DFT results

Crystal & Symmetry & System & Functional & Remark & Result \\
\hline
berndtite (stannic sulfide) & P-3m1, No. 164 & niobium-on-tin substitution & r2SCAN+rVV10 with HSE06 band edges & further charges may be stable & acceptor ionization energy (0/−) 1.86 eV; Ec − ε(0/−) 0.46 eV \\
tetragonal barium zirconium oxide (BaZrO3) & I4/mcm, No. 140 & niobium-on-zirconium substitution & r2SCAN with HSE06 band edges & further charges may be stable & ε(+/0) − Ev 3.84 eV; donor ionization energy (+/0) 0.86 eV \\
cubic MgLi2Si & P-43m, No. 215 & hydrogen interstitial & DD-RSH-CAM & further charges may be stable & ε(+/−) − Ev 0.07 eV; Ec − ε(+/−) 0.37 eV \\
monoclinic Sr2CN2Cl2 & C2/m, No. 12 & cobalt-on-strontium substitution & r2SCAN with HSE06 band edges & further charges may be stable & ε(2−/3−) − Ev 5.34 eV; Ec − ε(2−/3−) 0.12 eV \\
tetragonal InAg2BSe4 & I-4, No. 82 & boron vacancy & HSE06 & - & ε(−/2−) − Ev 1.07 eV; Ec − ε(−/2−) 0.44 eV \\
monoclinic iridium diphosphide (IrP2) & P21/c, No. 14 & hydrogen interstitial & HSE06 & further charges may be stable & ε(+/−) − Ev 0.97 eV; Ec − ε(+/−) 0.20 eV \\
monoclinic ZnMg4O5 & C2/m, No. 12 & magnesium interstitial & DD-RSH-CAM & further charges may be stable & ε(2+/+) − Ev 5.13 eV; Ec − ε(2+/+) 2.17 eV; ε(+/0) − Ev 5.81 eV; donor ionization energy (+/0) 1.49 eV \\
monoclinic AlCa3N3 & P21/c, No. 14 & iron-on-aluminum substitution & r2SCAN with HSE06 band edges & further charges may be stable & ε(3+/2+) − Ev 0.56 eV \\
zinc-blende GeSi & - & gadolinium-on-silicon substitution & HSE06 & 4f levels left out & ε(+/0) − Ev 0.33 eV; donor ionization energy (+/0) 0.77 eV; acceptor ionization energy (0/−) 0.40 eV; Ec − ε(0/−) 0.69 eV \\
rhombohedral BiSiSe3 & R-3, No. 148 & chlorine-on-selenium substitution & HSE06 & - & ε(+/−) − Ev 0.76 eV; Ec − ε(+/−) 0.54 eV \\
wurtzite boron monophosphide & - & phosphorus interstitial & DD-RSH-CAM & - & ε(+/0) − Ev 0.77 eV; donor ionization energy (+/0) 0.97 eV; acceptor ionization energy (0/−) 0.81 eV; Ec − ε(0/−) 0.94 eV \\
alpha-divanadium pentoxide & - & oxygen vacancy, 4e (0.25, 0.1, 0.49) & DD-RSH-CAM & further charges may be stable & ε(2+/+) − Ev 1.92 eV \\